At the r²SCAN level, a neutral Sb vacancy in Au3InSbBi [#11] (24-atom supercell, elemental reference states) (remark: doubtful: it includes the strain energy of another functional's geometry) shows a formation enthalpy of 0.22 eV. According to r²SCAN+D3(BJ), In replacing Al (8-fold site) in TiIr2RhAl4 [#166] (1 in every 16 substituted) (remark: not the ground state) has a D(E) averaged from about 0.4 eV below to about 0.4 eV above E_F of 0.428 states/eV per atom, a spin polarization near E_F of 56.74 %, a net spin magnetisation per cell of 7.344 μ_B and a largest local spin magnetic moment μ_spin of 1.231 μ_B. According to r²SCAN, the (100) surface of Ti4Nb4Zn [I4/mmm] (4.7 Å film) has a surface energy γ of 2.12 J m-2. At the PET-OMat-S (machine-learned potential) level, Cr4MoWS4Se8 [Cm] (remark: doubtful: it includes the strain energy of another functional's geometry) shows an enthalpy of formation of -0.60 eV per atom. At the r²SCAN level, a neutral Ti vacancy in Ba3ScTi2O9 [#164] (30-atom supercell, elemental reference states) shows a formation enthalpy of 15.26 eV. At the GGA-PBEsol level, a Ca2MnN3(001) slab [#2] (11.5 Å thick film) shows a mean nearest-neighbour distance of 1.933 Å, a distance between the top and bottom atomic planes of the slab of 10.51 Å and a separation of the closest pair of atoms of 1.639 Å. According to r²SCAN+rVV10, ScCoTiSi2 [#12] has an atomic volume of 14.7 A^3/atom. At the HSE12s+SOC level, the (110) surface of Y4NbN5 [I4] (10.6 Å film) (remark: doubtful: it includes the strain energy of another functional's geometry) shows a surface energy γ of 1.79 J m-2. At the HSE level, a neutral Zn vacancy (site 1 of 7) in Au3Zn13 [Amm2] (32-atom cell) shows a D(E) averaged from about 0.4 eV below to about 0.4 eV above E_F of 0.240 states/eV per atom. According to r²SCAN+SOC, a neutral Sn vacancy (next to 2 Si and 2 Sn) in Si4GeSn3 [Cmm2] (32-atom cell) has a D(E) averaged from about 0.4 eV below to about 0.4 eV above E_F of 0.204 states/eV per atom. At the r²SCAN+SOC level, Sn replacing Sb (5-fold site) in La2Pd4AgSb3 [#21] (1 in every 9 substituted) shows a D(E) averaged from about 0.4 eV below to about 0.4 eV above E_F of 0.413 states/eV per atom. According to HISS, a 2D slab of TaPt2S3Se3 [#8] (N = 2 layers) has a theoretical band gap E_g of 0.00 eV. According to WC, an In2Ti2O7(110) slab [#12] (15.6 Å thick film) (remark: doubtful: it includes the strain energy of another functional's geometry) has a surface energy γ of 1.05 J m-2. According to GGA-PBEsol, HfTa [#221] has a bulk modulus of 148 GPa. At the HSE level, a Ti4Mo(100) slab [#87] (7.2 Å thick film) shows a D(E) averaged from about 0.2 eV below to about 0.2 eV above E_F of 0.842 states/eV per atom. According to EAM (force field), PdNiCu2 [#166] (remark: without LO-TO splitting) has a maximum zone-center phonon frequency (no LO-TO splitting) of 271 1/cm. According to PET-OMat-S (machine-learned potential), Ba6RuPtPd8Au8 [P2] has a transverse acoustic velocity v_T in polycrystalline form of 1.637 km/s and a θ_D^el of 194.8 K. According to r²SCAN, a Ru3Co2Ni2(010) slab [#8] (3.9 Å thick film) (remark: doubtful: it includes the strain energy of another functional's geometry) has a surface energy γ of 2.56 J m-2. According to r²SCAN, Mg3Y3PdAuCu [#143] has a cell length a of 7.603 Å and a cell parameter along the c axis of 3.932 Å. At the PET-OMAD-S (machine-learned potential) level, a neutral Pt-on-Cu antisite defect (next to 4 Au, 6 Cu and 2 Pt) in Pt2Au2Cu3 [#2] (28-atom supercell, elemental reference states) shows a formation enthalpy of 0.16 eV. At the HSE level, a Nb5Te4(110) slab [#87] (7.3 Å thick film) shows an E_vac − E_F of 3.81 eV. At the r²SCAN level, an AgIn5(110) slab [#123] (4.6 Å thick film) shows an E_vac − E_F of 4.13 eV. At the rVV10 level, Hf2S3Se [Pm] shows a theoretical E_g (direct) of 0.957 eV. At the HSE level, As replacing Si (site 5 of 8) in GeSi8C [#44] (1 in every 40 substituted) shows a ΔE_sub of 0.36 eV.